DFT results

formula	space group	method	shear modulus [GPa]	Young's modulus of elasticity [GPa]	Poisson's coefficient ν	density ρ [g/cm³]	bulk modulus under hydrostatic loading [GPa]	universal elastic anisotropy index
AlIr2NbCa	I-4m2	r2SCAN meta-GGA	36.0	99.8	0.39	9.39	144	0.69